1. the gas-phase dissociative ionization e⁻ + W(CO)2(NH3) → W(CO)2⁺ + NH3 + 2 e⁻: CCSD(T)//ωB97X-D3(BJ) (remark: not checked against measurements; a ground state's spin is unsure) thermochemical threshold energy at 0 K 8.83 eV
2. amorphous In-Ga-Zn oxide (In:Ga:Zn = 4:1:1), O atom (neighbours Ga at 1.95 Å (which has 5 O), In at 2.15 Å (6 O), In at 2.19 Å (5 O), In at 2.31 Å (6 O)), defect-free, quenched sample 2, 1 eV broadening, energy scale calibrated to ZnO's measured peak: r2SCAN with a full core hole (remark: such values missed their lab check; a learned potential made the glass) onset of the O K-edge absorption (where the cross-section reaches 0.25 Mb) 532.05 eV, centroid of the O K-edge absorption (over 528 to 548 eV) 538.30 eV, peak energy of the O K-edge absorption (1st of 2 peaks) 533.4 eV, peak energy of the O K-edge absorption (2nd of 2 peaks) 539.0 eV
3. Mo(110) with a terrace I density of 0.9 per nm², etch step *MoI + *I → MoI2(g) (the Mo is an adatom, and takes I from the terrace), in-plane supercell area: 1.12 nm2: rev-vdW-DF2//r2SCAN+rVV10 (remark: not checked against measurements; the open-shell product is less sure) reaction energy (to the separated products) 7.06 eV, desorption energy of the gaseous product 6.96 eV
4. clean Cu(111), reaction Zr(NMe2)4 → C8H23N4Zr* + H* (by C-H scission; Zr(NMe2)4 = tetrakis(dimethylamido)zirconium) at a full inhibitor layer of butanethiol (bound by BuSH → C4H9S* + ½ H2; 6.1 per nm²), less one molecule per cell,, 1.48 nm² slab cell, gas phase at 10 Pa: transition-state theory on rev-vdW-DF2//r2SCAN+rVV10 (remark: not checked against measurements; with estimated vibrations) Arrhenius activation energy of the reaction from the adsorbed state (250 °C) 2.57 eV, log10 of the rate constant of the reaction from the adsorbed state in s⁻¹ (250 °C) -14.1, log10 of the reaction probability per collision (250 °C) -29.0
5. a 6-atom Ru cluster on monolayer 1T-SnS2, lowest form found, unreacted with the surface: DFT-PBEsol (remark: the same calculation in r2SCAN+rVV10 missed its lab check; a much lower form may have been missed; a larger cell may hold a lower, longer shape; rests on an intact structure that is metastable against reacting with the surface) energy to split into adsorbed clusters of 4 and 2 atoms 0.59 eV, energy to split into adsorbed clusters of 3 and 3 atoms 2.41 eV
6. dissociative electron capture by MgI to give Mg + I⁻ in the gas phase: PBE0-D3(BJ)//ωB97X-D3(BJ) (remark: not checked against measurements) thermochemical threshold energy at 0 K -0.91 eV
7. amorphous In-Ga-Zn oxide (In:Ga:Zn = 5:1:6), O atom (bonded to 1 In and 3 Zn; 2.56 Å from the defect) at interstitial H (charge -1; as H on metal; nearest metals In at 1.9 Å, Zn at 1.9 Å, Zn at 3.0 Å, In at 3.1 Å and In at 3.3 Å): LAK on r2SCAN geometries (remark: such values missed their lab check; a learned potential made the glass; usually not the lowest form at this charge) quadrupole coupling C_Q of ¹⁷O -1.45 MHz
8. (110) facet of NiAl, Al/Ni-terminated, with adsorbed AlCl, periodic surface cell of 0.94 square nanometres: RPBE//rev-vdW-DF2 (remark: not checked against measurements; a forced packing, past saturation) mean adsorption energy per adsorbate (negative if bound) (12.8 per nm²) -0.80 eV
9. vacant Al site on the Al/Ru-terminated (110) facet of Ru₂Al₃ (structure type Os₂Al₃), ideal bulk termination: DFT-r2SCAN (remark: this method missed its lab check on pure metals' adatoms; its lowest form is Ru vacancy plus Ru on Al's site; this ideal face wouldn't be stable in equilibrium; uses lower magnetic states in which it wasn't relaxed) migration barrier (along [-110]) 0.66 eV, activation energy of diffusion, formation plus migration (along [-110], stoichiometric crystal at 300 °C) 2.48 eV, migration barrier counted from the lowest metastable state on its path (along [-110]) 0.45 eV, migration barrier (across [-110]) 1.55 eV, activation energy of diffusion, formation plus migration (across [-110], stoichiometric crystal at 300 °C) 3.37 eV, migration barrier counted from the lowest metastable state on its path (across [-110]) 1.34 eV
10. NH₂/NH-terminated amorphous Si₃N₄ (4.3 NH₂/nm², 4.3 NH/nm²), reaction NH2* + imidazole → N2C3H3* + NH3, 1.16 nm² slab cell, gas phase at 10 Pa: transition-state theory on optB88-vdW//r2SCAN+rVV10 (remark: r2SCAN+rVV10 missed its lab check on sticking probabilities; its edge-sharing tetrahedra may be unusually reactive; one patch of a glass that a learned potential made; other bonds change too; the slab has a lower form; with estimated vibrations) Arrhenius activation energy of the reaction from the adsorbed state (250 °C) 1.64 eV, log10 of the rate constant of the reaction from the adsorbed state in s⁻¹ (250 °C) -3.5, log10 of the reverse rate constant in s⁻¹ (250 °C) 0.2, log10 of the reaction probability per collision (250 °C) -12.1
11. an O vacancy in amorphous In-Ga-Zn oxide (In:Ga:Zn = 3:2:1), Fermi level at the conduction band minimum, against ½O2: DFT-HSE06 (remark: a learned potential made the glass; not checked against measurements) standard deviation over sites of the formation energy (charge +2) 0.57 eV
12. gaseous Ga(O2CH)3, name: tris(formato)gallium: PBE0-D3(BJ)//ωB97X-D3(BJ) (remark: not checked against measurements) vertical ionization energy 11.04 eV, adiabatic ionization energy (the cation is rearranged) 10.11 eV, adiabatic electron affinity (the anion is rearranged) 1.06 eV, anion vertical detachment energy (the anion is rearranged) 3.53 eV
13. amorphous SiO₂ with a surface OH density of 4.1 nm⁻², Si atom (in Cl5Si2; bonded to 3 Cl and Si) of the adsorbed product of the step O-H* + Si2Cl6 → O-Si(SiCl3)Cl2* + HCl (SiCl3 = trichlorosilyl), areal coverage of 0.69 per square nanometer: r2SCAN ΔSCF on r2SCAN+rVV10 geometries (remark: not checked against measurements; one small patch, and a learned potential made the glass; the surface is metastable, as it has a lower form; the product may have lower forms) core-level Si 2p3/2 binding-energy shift (relative to Si bonded to 3 Cl and Si in gaseous Si2Cl6) -0.52 eV, initial-state part of the Si 2p3/2 shift (relative to Si bonded to 3 Cl and Si in gaseous Si2Cl6) 0.04 eV, final-state (screening) part of the Si 2p3/2 shift (relative to Si bonded to 3 Cl and Si in gaseous Si2Cl6) -0.56 eV
14. reaction CHNH2* → CNH2* + H* on Si-terminated ZrSi2(021) (axes c < a < b): r2SCAN+rVV10//rev-vdW-DF2 (remark: the same calculation in rev-vdW-DF2 missed its lab check) activation barrier from the adsorbed reactant 1.11 eV
15. β-MoSi₂ in No. 180, interstitial chromium atom: DFT-HSE06 (remark: an unsure finite-size correction; a lower state may be missing; less sure for a partly filled d or f shell; this method missed its lab check) transition level above valence band (0/-2) 0.21 eV, transition level below conduction band (0/-2) 0.33 eV
16. diamond cubic Si, boron substitutional complexed with a nitrogen substitutional, lowest-energy configuration for each charge state: DFT-HSE06 lowest principal value of the elastic dipole (positive if it expands the crystal) (charge -1, Fermi level at the valence band top) -26.4 eV, middle principal value of the elastic dipole (positive if it expands the crystal) (charge -1, Fermi level at the valence band top) -26.4 eV, highest principal value of the elastic dipole (positive if it expands the crystal) (charge -1, Fermi level at the valence band top) -4.5 eV
17. initially clean Al(111) after adsorption of 7.3 O atoms per nm², in-plane supercell area: 0.83 nm2: rev-vdW-DF2//r2SCAN+rVV10 (remark: r2SCAN+rVV10 missed its lab check on level shifts) work function 4.39 eV, change in work function from the unmodified surface 0.15 eV
18. AlN with dual cation substitution by Ca (12.5%) and Ti (12.5%) in the layered-hexagonal (h-BN-type) phase, layers held planar, σ = 0, single SQS configuration, Al₃₆Ca₆Ti₆N₄₈: r2SCAN+rVV10 mean Bader charge of Al 2.51 e, mean Bader charge of Ti 2.06 e, mean Bader charge of Ca 1.39 e, mean Bader charge of N -2.31 e
19. In-O bond breaking by HF₂⁻(aq) in In₂O₃ modeled as an InF₂(H₂O)-OIn(OH)₂(H₂O) cluster, pathway with the entering group first bound to the metal, at 1 M etchant with 3 more explicit waters: ωB97M-V/SMD//B3LYP-D4 (remark: this method missed its lab check; includes the metal's uptake of water; the metal may hold too few waters; forms with a further bridge, which can be much lower, were left out) electronic energy of the reactant complex relative to the separated reactants -158.9 kJ/mol, electronic energy of the first transition state relative to the separated reactants (In-F forms) -138.0 kJ/mol, electronic energy of the first intermediate relative to the separated reactants (with the bond whole and a new group other than water on the metal) -192.5 kJ/mol, electronic energy of the second transition state relative to the separated reactants (In-F forms) -148.0 kJ/mol, electronic energy of the second intermediate relative to the separated reactants (with the bond whole and a new group other than water on the metal) -191.2 kJ/mol, electronic energy of the third transition state relative to the separated reactants (In-O breaks) -146.1 kJ/mol
20. gas-phase dissociation As(NMe2)2⁻ → As(NMe2) + NMe2⁻: ωB97M-V//ωB97X-D3(BJ) (remark: not checked against measurements; a ground state's spin is unsure) dissociation energy at 0 K 2.74 eV
21. Ce-doped Pbcn HfO₂ (9.38 cat.% Ce), σ = 0, single SQS configuration, Hf₂₉Ce₃O₆₄: DFT-r2SCAN (remark: not checked against measurements) energy relative to the polar Pca21 phase 19.6 meV per formula unit
22. Mn substituting for Cu at the (112)[1-10] symmetric tilt grain boundary in θ-CuAl2, 1.21 solute atoms per nm²: DFT (LDA) (remark: may include another fault beside the boundary; a lower structure may exist; the functionals differ on the solute's moment) magnetic moment of the Mn solute 0.00 μB
23. gaseous SiH3(NC4H8), name: (pyrrolidino)silane: ωB97M-V without VV10//ωB97X-D3(BJ) dipole moment 1.26 D
24. MoO2Cl2 adsorbed on Si0.5Ge0.5(100)-(2×1), with one H on each dimer atom, coverage 0.82 per nm², intact: rev-vdW-DF2//r2SCAN+rVV10 (remark: not checked against measurements; one random arrangement of the alloy; at best metastable, as a reacted form is lower in r2SCAN+rVV10) adsorption energy (negative if bound) -0.39 eV